Task: estimate the HSE06 hybrid DFT result for RbCa2TaO5 in Immm.
Answer: formation energy -2.84 eV per atom

Q: What does DFT (PBEsol) give for CsScS2 in P-3m1?
A: The formation energy is -1.72 eV per atom.

Task: estimate the r2SCAN meta-GGA result for AgS₂ in No. 205.
Answer: volume 19.8 Å³ per atom

Q: What does r2SCAN+D3(BJ)-ATM give for FrTl2NbSe4 in I-42m?
A: The static dielectric constant is 14.1.